Within hybrid DFT (HSE06), O-site N with added H close to the a-Al<sub>2</sub>O<sub>3</sub>/a-InGaZn<sub>4</sub>O<sub>7</sub> interface (0.3 Å into the amorphous Al2O3 from interface 1) (remark: one site in one model; shallow levels aren't counted; includes a wider rearrangement of the stack; a more oxidized form may be more stable; a charge that is stable in HSE06 wasn't tried in r2SCAN) is found to have a stable charge with the Fermi level at the VBM of amorphous InGaZn4O7 of 6 e and a stable charge with the Fermi level at the CBM of amorphous InGaZn4O7 of 0.00 e.

Within HISS, N on O's site near the interface of amorphous HfO2 on amorphous InGaZn4O7 (2.8 Å into the amorphous HfO2 from interface 2, at a site bonded to 3 Hf + 1 Zn) (remark: one site in one model; shallow levels aren't counted; includes a wider rearrangement of the stack; a more oxidized form may be more stable) is found to have a stable charge with the Fermi level at the VBM of amorphous InGaZn4O7 of 5 e and a stable charge with the Fermi level at the CBM of amorphous InGaZn4O7 of -1 e.